Computed values

According to DFT-PBEsol, chalcopyrite copper gallium diselenide (I-42d) (remark: doubtful: the gap is so narrow that the bands may be crossed or inverted) has a computed Eg of 0.12 eV. When it is measured, the band gap is 1.68 eV (bulk). According to r2SCAN+D3(BJ), Sn2Pt2S7Se (Cm) (+1.5% uniaxial strain along [100]) has a computed Eg of 1.29 eV. At the HSE06@PBE level, zinc-blende ZnTe ((001) plane strained biaxially by +2.25%, remaining dimensions unchanged) shows a computed Eg of 1.90 eV. When unstrained ZnTe (cubic, F-43m) is measured, the band gap is 2.2 eV (298 K). According to PBE0@PBE, HfSiO4 (Pmma) has a computed Eg of 6.69 eV. When HfSiO4 (amorphous) is measured, the band gap is 6.0 eV.